Calculated properties

[DFT-r2SCAN] MgZr₂N₃ (space group I4/mmm, #139): density = 5.94 g/cm³, cohesive energy = 6.30 eV/atom, states at Fermi level = 0.17 per eV per atom